Simulation summary

Within PBEsol on HSE06 bands + spin-orbit coupling, anatase-type stannic oxide in #141 is found to have an electron mobility (directional average, 300 K) of 361.1 cm2/V·s, a μ_n (⊥ c, T = 300 K) of 331.5 cm2/V·s and an electron mobility μ_e in the c direction at 300 K of 420.2 cm2/V·s. In experiments on SnO2 (P42/mnm), the electron mobility is 260 cm²/(V s). In experiments on SnO2 (phase not stated), the electron mobility is 240 cm²/(V s) (single crystal, Hall mobility, highest value, PVT-grown, annealing study). In experiments on SnO2 (rutile, P42/mnm), the electron mobility is 240 cm²/(V s) (single crystal, 300 K, Hall mobility).
the lithium magnesium cadmium antimonide Li₂MgCdSb₂ in #115 was studied in PBEsol on HSE06 bands + spin-orbit coupling, where its electron mobility (directional average, 300 K) equals 237.8 cm2/V·s, its μ_n (⊥ c, T = 300 K) equals 253.8 cm2/V·s, its electron mobility μ_e in the c direction at 300 K equals 205.8 cm2/V·s, its hole mobility at 300 K averaged over x, y and z equals 189.2 cm2/V·s, its μ_h (⊥ c, 300 K) equals 197.0 cm2/V·s and its hole mobility along the c axis at 300 K equals 173.7 cm2/V·s.
Within PBEsol on HSE06 bands + spin-orbit coupling, SrMgSSe in R3m is found to have an electron mobility (directional average, 300 K) of 55.80 cm2/V·s, a μ_n (⊥ c, T = 300 K) of 56.04 cm2/V·s and an electron mobility μ_e in the c direction at 300 K of 55.32 cm2/V·s.
the scandium yttrium aluminum nitride ScY₂AlN₄ in #82 was studied in PBEsol on HSE06 bands + spin-orbit coupling, where its electron mobility (directional average, 300 K) equals 17.34 cm2/V·s, its μ_n (⊥ c, T = 300 K) equals 18.16 cm2/V·s, its electron mobility μ_e in the c direction at 300 K equals 15.71 cm2/V·s, its hole mobility at 300 K averaged over x, y and z equals 61.59 cm2/V·s, its μ_h (⊥ c, 300 K) equals 68.40 cm2/V·s and its hole mobility along the c axis at 300 K equals 47.97 cm2/V·s.
Within PBEsol on HSE06 bands + spin-orbit coupling, wurtzite indium(III) phosphide (+0.5% uniaxial deformation along [11̄00]) is found to have an electron mobility (directional average, 300 K) of 3684 cm2/V·s, a μ_n (∥ stress, 300 K) of 3542 cm2/V·s, an average electron mobility perpendicular to the stress at 300 K of 3754 cm2/V·s, a hole mobility at 300 K averaged over x, y and z of 162.0 cm2/V·s, a longitudinal hole mobility μ_h (along the stress, T = 300 K) of 118.9 cm2/V·s and an average hole mobility perpendicular to the stress at 300 K of 183.6 cm2/V·s. In the lab, InP (phase not stated) shows a hole mobility of 150 cm²/(V s) (undoped, low field). In the lab, unstrained InP (F-43m) shows an electron mobility of 4500 cm²/(V s) (298 K, representative value).
Ga₂AlP₂N in #119 was studied in PBEsol on HSE06 bands + spin-orbit coupling, where its electron mobility (directional average, 300 K) equals 837.8 cm2/V·s, its μ_n (⊥ c, T = 300 K) equals 782.7 cm2/V·s, its electron mobility μ_e in the c direction at 300 K equals 948.0 cm2/V·s, its hole mobility at 300 K averaged over x, y and z equals 130.2 cm2/V·s, its μ_h (⊥ c, 300 K) equals 145.9 cm2/V·s and its hole mobility along the c axis at 300 K equals 98.59 cm2/V·s.
Within PBEsol on HSE06 bands + spin-orbit coupling, CdI2-type hafnium disulphide (+3% uniaxial deformation along [11̄00]) (remark: doubtful) is found to have an electron mobility (directional average, 300 K) of 28.10 cm2/V·s, a μ_n (∥ stress, 300 K) of 16.12 cm2/V·s, an average electron mobility perpendicular to the stress at 300 K of 34.09 cm2/V·s, a hole mobility at 300 K averaged over x, y and z of 20.59 cm2/V·s, a longitudinal hole mobility μ_h (along the stress, T = 300 K) of 8.980 cm2/V·s and an average hole mobility perpendicular to the stress at 300 K of 26.40 cm2/V·s.
In₃P₂As in #156 was studied in PBEsol on HSE06 bands + spin-orbit coupling, where its electron mobility (directional average, 300 K) equals 5798 cm2/V·s, its μ_n (⊥ c, T = 300 K) equals 5844 cm2/V·s, its electron mobility μ_e in the c direction at 300 K equals 5707 cm2/V·s, its hole mobility at 300 K averaged over x, y and z equals 290.7 cm2/V·s, its μ_h (⊥ c, 300 K) equals 400.6 cm2/V·s and its hole mobility along the c axis at 300 K equals 70.86 cm2/V·s.
Within PBEsol on HSE06 bands + spin-orbit coupling, the magnesium mercury sulfide Mg₃HgS₄ in #215 (-1.5% uniaxial deformation along [001]) is found to have an electron mobility (directional average, 300 K) of 195.1 cm2/V·s, a μ_n (∥ stress, 300 K) of 193.5 cm2/V·s and an average electron mobility perpendicular to the stress at 300 K of 195.9 cm2/V·s.
AlSiP in #160 was studied in PBEsol on HSE06 bands + spin-orbit coupling, where its electron mobility (directional average, 300 K) equals 283.5 cm2/V·s, its μ_n (⊥ c, T = 300 K) equals 353.1 cm2/V·s, its electron mobility μ_e in the c direction at 300 K equals 144.3 cm2/V·s, its hole mobility at 300 K averaged over x, y and z equals 195.9 cm2/V·s, its μ_h (⊥ c, 300 K) equals 254.7 cm2/V·s and its hole mobility along the c axis at 300 K equals 78.38 cm2/V·s.
chalcopyrite ZGP was studied in PBEsol on HSE06 bands + spin-orbit coupling, where its electron mobility (directional average, 300 K) equals 383.7 cm2/V·s, its μ_n (⊥ c, T = 300 K) equals 330.3 cm2/V·s, its electron mobility μ_e in the c direction at 300 K equals 490.5 cm2/V·s, its mean mobility of electrons parallel to the strained plane at T = 300 K equals 330.3 cm2/V·s, its electron mobility perpendicular to the strained plane at 300 K equals 490.5 cm2/V·s and its hole mobility at 300 K averaged over x, y and z equals 449.3 cm2/V·s. In experiments on ZnGeP2 (I-42d), the hole mobility is 20 cm²/(V s) (1e+13 carriers per cm³, p-type).
Within PBEsol on HSE06 bands + spin-orbit coupling, RbNaPH in #156 is found to have an electron mobility (directional average, 300 K) of 70.34 cm2/V·s, a μ_n (⊥ c, T = 300 K) of 86.06 cm2/V·s and an electron mobility μ_e in the c direction at 300 K of 38.91 cm2/V·s.
Within PBEsol on HSE06 bands + spin-orbit coupling, SiGe in #95 (remark: doubtful) is found to have an electron mobility (directional average, 300 K) of 375.3 cm2/V·s, a μ_n (⊥ c, T = 300 K) of 419.4 cm2/V·s, an electron mobility μ_e in the c direction at 300 K of 287.3 cm2/V·s, a μ_n (∥ stress, 300 K) of 287.3 cm2/V·s and an average electron mobility perpendicular to the stress at 300 K of 419.4 cm2/V·s.
Within PBEsol on HSE06 bands + spin-orbit coupling, GeSi₅ in #156 ((0001) in-plane biaxial strain of -2.25%) (remark: doubtful) is found to have an electron mobility (directional average, 300 K) of 648.9 cm2/V·s, a mean mobility of electrons parallel to the strained plane at T = 300 K of 516.8 cm2/V·s and an electron mobility perpendicular to the strained plane at 300 K of 913.0 cm2/V·s.
CuPt-ordered InGaP₂ ((101̄0) in-plane biaxial strain of +1%) was studied in PBEsol on HSE06 bands + spin-orbit coupling, where its electron mobility (directional average, 300 K) equals 2339 cm2/V·s, its mean mobility of electrons parallel to the strained plane at T = 300 K equals 2228 cm2/V·s, its electron mobility perpendicular to the strained plane at 300 K equals 2562 cm2/V·s, its hole mobility at 300 K averaged over x, y and z equals 249.9 cm2/V·s, its hole mobility at 300 K averaged over directions in the strained plane equals 124.5 cm2/V·s and its 300 K hole mobility in the direction normal to the strained plane equals 500.8 cm2/V·s. Measurements on Ga0.5In0.5P (alloy, F-43m) find an electron mobility of 3000 cm²/(V s) (2e+15 carriers per cm³, 300 K, n-type, undoped) and a hole mobility of 40 cm²/(V s) (1e+18 carriers per cm³, 300 K, p-type, Zn-doped).
Within PBEsol on HSE06 bands + spin-orbit coupling, the indium aluminum nitride InAl₂N₃ in #164 is found to have an electron mobility (directional average, 300 K) of 464.7 cm2/V·s, a μ_n (⊥ c, T = 300 K) of 444.0 cm2/V·s, an electron mobility μ_e in the c direction at 300 K of 506.0 cm2/V·s, a hole mobility at 300 K averaged over x, y and z of 47.24 cm2/V·s, a μ_h (⊥ c, 300 K) of 30.60 cm2/V·s and a hole mobility along the c axis at 300 K of 80.52 cm2/V·s.
Within PBEsol on HSE06 bands + spin-orbit coupling, Zn3SSe2 in I-4m2 (+1.6% biaxial strain in the (001) plane) is found to have an electron mobility (directional average, 300 K) of 580.8 cm2/V·s, a mean mobility of electrons parallel to the strained plane at T = 300 K of 584.3 cm2/V·s, an electron mobility perpendicular to the strained plane at 300 K of 573.8 cm2/V·s, a hole mobility at 300 K averaged over x, y and z of 58.22 cm2/V·s, a hole mobility at 300 K averaged over directions in the strained plane of 56.50 cm2/V·s and a 300 K hole mobility in the direction normal to the strained plane of 61.65 cm2/V·s.
Within PBEsol on HSE06 bands + spin-orbit coupling, the scandium aluminum nitride ScAlN₂ in #123 (under 2 GPa) (remark: doubtful: the result may have an error that comes from the set-up or the analysis) is found to have an electron mobility (directional average, 300 K) of 486.2 cm2/V·s, a μ_n (⊥ c, T = 300 K) of 695.6 cm2/V·s and an electron mobility μ_e in the c direction at 300 K of 67.36 cm2/V·s.
Sn₂GeSi in #115 ((001) in-plane biaxial strain of -0.5%) was studied in PBEsol on HSE06 bands + spin-orbit coupling, where its electron mobility (directional average, 300 K) equals 12620 cm2/V·s, its mean mobility of electrons parallel to the strained plane at T = 300 K equals 11790 cm2/V·s, its electron mobility perpendicular to the strained plane at 300 K equals 14260 cm2/V·s, its hole mobility at 300 K averaged over x, y and z equals 1828 cm2/V·s, its hole mobility at 300 K averaged over directions in the strained plane equals 1847 cm2/V·s and its 300 K hole mobility in the direction normal to the strained plane equals 1790 cm2/V·s.
Within PBEsol on HSE06 bands + spin-orbit coupling, NaGaSbH in #156 is found to have an electron mobility (directional average, 300 K) of 193.7 cm2/V·s, a μ_n (⊥ c, T = 300 K) of 233.4 cm2/V·s, an electron mobility μ_e in the c direction at 300 K of 114.1 cm2/V·s, a hole mobility at 300 K averaged over x, y and z of 192.5 cm2/V·s, a μ_h (⊥ c, 300 K) of 283.2 cm2/V·s and a hole mobility along the c axis at 300 K of 11.06 cm2/V·s.
Within PBEsol on HSE06 bands + spin-orbit coupling, trilithium phosphide in #223 is found to have an electron mobility (directional average, 300 K) of 140.2 cm2/V·s and a hole mobility at 300 K averaged over x, y and z of 80.43 cm2/V·s.
B3 magnesium telluride was studied in PBEsol on HSE06 bands + spin-orbit coupling, where its electron mobility (directional average, 300 K) equals 436.9 cm2/V·s, its μ_n (∥ stress, 300 K) equals 436.9 cm2/V·s, its average electron mobility perpendicular to the stress at 300 K equals 436.9 cm2/V·s, its hole mobility at 300 K averaged over x, y and z equals 30.60 cm2/V·s, its longitudinal hole mobility μ_h (along the stress, T = 300 K) equals 30.60 cm2/V·s and its average hole mobility perpendicular to the stress at 300 K equals 30.60 cm2/V·s.
Within PBEsol on HSE06 bands + spin-orbit coupling, Ga₃BN₂P₂ in #115 is found to have an electron mobility (directional average, 300 K) of 1204 cm2/V·s, a μ_n (⊥ c, T = 300 K) of 1127 cm2/V·s, an electron mobility μ_e in the c direction at 300 K of 1358 cm2/V·s, a hole mobility at 300 K averaged over x, y and z of 77.14 cm2/V·s, a μ_h (⊥ c, 300 K) of 109.0 cm2/V·s and a hole mobility along the c axis at 300 K of 13.50 cm2/V·s.
Within PBEsol on HSE06 bands + spin-orbit coupling, InGaSSe in #160 ((0001) in-plane biaxial strain of -1%) is found to have an electron mobility (directional average, 300 K) of 585.9 cm2/V·s, a mean mobility of electrons parallel to the strained plane at T = 300 K of 554.4 cm2/V·s, an electron mobility perpendicular to the strained plane at 300 K of 648.9 cm2/V·s, a hole mobility at 300 K averaged over x, y and z of 73.30 cm2/V·s, a hole mobility at 300 K averaged over directions in the strained plane of 26.29 cm2/V·s and a 300 K hole mobility in the direction normal to the strained plane of 167.3 cm2/V·s.
Within PBEsol on HSE06 bands + spin-orbit coupling, the yttrium scandium gallium nitride YSc₂GaN₄ in #65 ((001) in-plane biaxial strain of -2.4%) is found to have an electron mobility (directional average, 300 K) of 600.7 cm2/V·s, a mean mobility of electrons parallel to the strained plane at T = 300 K of 538.4 cm2/V·s, an electron mobility perpendicular to the strained plane at 300 K of 725.2 cm2/V·s, a hole mobility at 300 K averaged over x, y and z of 340.8 cm2/V·s, a hole mobility at 300 K averaged over directions in the strained plane of 401.4 cm2/V·s and a 300 K hole mobility in the direction normal to the strained plane of 219.5 cm2/V·s.
Within PBEsol on HSE06 bands + spin-orbit coupling, B₃P₂Sb in #156 ((0001) in-plane biaxial strain of +1.5%) is found to have an electron mobility (directional average, 300 K) of 547.9 cm2/V·s, a mean mobility of electrons parallel to the strained plane at T = 300 K of 608.8 cm2/V·s, an electron mobility perpendicular to the strained plane at 300 K of 426.0 cm2/V·s, a hole mobility at 300 K averaged over x, y and z of 1993 cm2/V·s, a hole mobility at 300 K averaged over directions in the strained plane of 2642 cm2/V·s and a 300 K hole mobility in the direction normal to the strained plane of 693.8 cm2/V·s.
CdAlSbSe in R3m (-1.2% biaxial strain in the (0001) plane) was studied in PBEsol on HSE06 bands + spin-orbit coupling, where its electron mobility (directional average, 300 K) equals 1136 cm2/V·s, its mean mobility of electrons parallel to the strained plane at T = 300 K equals 1025 cm2/V·s, its electron mobility perpendicular to the strained plane at 300 K equals 1357 cm2/V·s, its hole mobility at 300 K averaged over x, y and z equals 280.4 cm2/V·s, its hole mobility at 300 K averaged over directions in the strained plane equals 390.2 cm2/V·s and its 300 K hole mobility in the direction normal to the strained plane equals 60.64 cm2/V·s.
Within PBEsol on HSE06 bands + spin-orbit coupling, wurtzite BeO in P63mc (-1% uniaxial strain along [11-20]) is found to have an electron mobility (directional average, 300 K) of 449.7 cm2/V·s, a μ_n (∥ stress, 300 K) of 432.2 cm2/V·s and an average electron mobility perpendicular to the stress at 300 K of 458.4 cm2/V·s.
the scandium aluminum nitride ScAl₂N₃ in #71 was studied in PBEsol on HSE06 bands + spin-orbit coupling, where its electron mobility (directional average, 300 K) equals 310.4 cm2/V·s and its hole mobility at 300 K averaged over x, y and z equals 232.9 cm2/V·s.
Within PBEsol on HSE06 bands + spin-orbit coupling, cadmium germanium nitride in #122 is found to have an electron mobility (directional average, 300 K) of 857.9 cm2/V·s, a μ_n (⊥ c, T = 300 K) of 880.8 cm2/V·s, an electron mobility μ_e in the c direction at 300 K of 812.2 cm2/V·s, a hole mobility at 300 K averaged over x, y and z of 27.76 cm2/V·s and a μ_h (⊥ c, 300 K) of 25.02 cm2/V·s.
Within PBEsol on HSE06 bands + spin-orbit coupling, GaAlBAs₃ in #156 is found to have an electron mobility (directional average, 300 K) of 1392 cm2/V·s, a μ_n (⊥ c, T = 300 K) of 1861 cm2/V·s, an electron mobility μ_e in the c direction at 300 K of 453.5 cm2/V·s, a mean mobility of electrons parallel to the strained plane at T = 300 K of 1861 cm2/V·s, an electron mobility perpendicular to the strained plane at 300 K of 453.5 cm2/V·s and a hole mobility at 300 K averaged over x, y and z of 771.2 cm2/V·s.
gallia in #160 ((0001) in-plane biaxial strain of -1.5%) was studied in PBEsol on HSE06 bands + spin-orbit coupling, where its electron mobility (directional average, 300 K) equals 165.1 cm2/V·s, its mean mobility of electrons parallel to the strained plane at T = 300 K equals 174.9 cm2/V·s and its electron mobility perpendicular to the strained plane at 300 K equals 145.4 cm2/V·s. As measured, Ga2O3 (β, C2/m) has an electron mobility of 80 cm²/(V s) (single crystal, 1e+18 carriers per cm³, 298 K, Hall mobility, undoped, Verneuil-grown).